Simulation summary

Formula & Case & Method & Remark & Core-level Zr 3d5/2 binding energy (from the vacuum level of the adsorbate-free surface, calibrated to one measured line) [eV] \\
\hline
hydroxylated monoclinic ZrO2(-111), with 4.5 bridging OH per nm² & surface Zr atom (bonded to 6 O, and to N of the adsorbate; 1.2 Å below the adsorbate-free surface's top heavy atom) beside the adsorbed product of the step O-Hf(C5H5)(NMe2)2* + H2O → O-Hf(C5H5)(NMe2)(OH)* + HNMe2 (earlier: HfCp(NMe2)3 binds at O-H and loses NMe2 as HNMe2), coverage 0.75 per nm² & r2SCAN ΔSCF on r2SCAN+rVV10 geometries & its lab check passed, but had no case like this; its calibration, in a metal, may not carry over; the product may have lower forms; less sure for a transition metal in a compound & 186.28 \\